Computed values

- Mg4LaCePtCu (Amm2, No. 38): GGA-PBEsol average distance between Ce and its 13 nearest neighbours 3.295 Å